Calculated properties

a-Ga–Ge–As–Te (15 at.% Ga, 9 at.% Ge, 20 at.% As and 56 at.% Te) | r2SCAN+rVV10 (remark: a learned potential made the glass) | harmonic specific heat at 100 K: 0.183 kJ/(kg K) | harmonic specific heat at 150 K: 0.211 kJ/(kg K) | harmonic specific heat at 200 K: 0.223 kJ/(kg K) | harmonic specific heat at 250 K: 0.229 kJ/(kg K) | harmonic specific heat at 300 K: 0.233 kJ/(kg K) | harmonic specific heat at 400 K: 0.236 kJ/(kg K)
a-AlSiSrOx (Al:Si:Sr = 59:33:8) | r2SCAN+rVV10 (remark: a learned potential made the glass) | harmonic specific heat at 100 K: 0.242 kJ/(kg K) | harmonic specific heat at 150 K: 0.393 kJ/(kg K) | harmonic specific heat at 200 K: 0.521 kJ/(kg K) | harmonic specific heat at 250 K: 0.628 kJ/(kg K) | harmonic specific heat at 300 K: 0.715 kJ/(kg K) | harmonic specific heat at 400 K: 0.839 kJ/(kg K)
amorphous W56N39Pd5 | r2SCAN (remark: a learned potential made the glass) | harmonic specific heat at 100 K: 0.100 kJ/(kg K) | harmonic specific heat at 150 K: 0.130 kJ/(kg K) | harmonic specific heat at 200 K: 0.151 kJ/(kg K) | harmonic specific heat at 250 K: 0.167 kJ/(kg K) | harmonic specific heat at 300 K: 0.178 kJ/(kg K) | harmonic specific heat at 400 K: 0.193 kJ/(kg K)
a-Si0.582B0.418:H (21 at.% H, 2.183 g/cm3) | r2SCAN+rVV10 (remark: a learned potential made the glass) | harmonic specific heat at 100 K: 0.283 kJ/(kg K) | harmonic specific heat at 150 K: 0.461 kJ/(kg K) | harmonic specific heat at 200 K: 0.621 kJ/(kg K) | harmonic specific heat at 250 K: 0.758 kJ/(kg K) | harmonic specific heat at 300 K: 0.870 kJ/(kg K) | harmonic specific heat at 400 K: 1.03 kJ/(kg K)
a-Zn-In-O (cation ratio Zn:In = 68:32) | r2SCAN+rVV10 (remark: a learned potential made the glass) | harmonic specific heat at 100 K: 0.207 kJ/(kg K) | harmonic specific heat at 150 K: 0.294 kJ/(kg K) | harmonic specific heat at 200 K: 0.358 kJ/(kg K) | harmonic specific heat at 250 K: 0.404 kJ/(kg K) | harmonic specific heat at 300 K: 0.436 kJ/(kg K) | harmonic specific heat at 400 K: 0.475 kJ/(kg K)
a-SiMgAlZrOx (Si:Mg:Al:Zr = 46:22:17:15) | r2SCAN+rVV10 (remark: a learned potential made the glass) | harmonic specific heat at 500 K: 0.871 kJ/(kg K) | harmonic specific heat at 600 K: 0.918 kJ/(kg K)
amorphous silicon magnesium oxide (Mg/(Si+Mg) = 0.11) | r2SCAN+rVV10 (remark: a learned potential made the glass) | harmonic specific heat at 500 K: 0.980 kJ/(kg K) | harmonic specific heat at 600 K: 1.04 kJ/(kg K)
amorphous Nb76Hf24 oxide | r2SCAN+rVV10 (remark: a learned potential made the glass) | harmonic specific heat at 100 K: 0.172 kJ/(kg K) | harmonic specific heat at 150 K: 0.258 kJ/(kg K) | harmonic specific heat at 200 K: 0.325 kJ/(kg K) | harmonic specific heat at 250 K: 0.375 kJ/(kg K) | harmonic specific heat at 300 K: 0.412 kJ/(kg K) | harmonic specific heat at 400 K: 0.461 kJ/(kg K)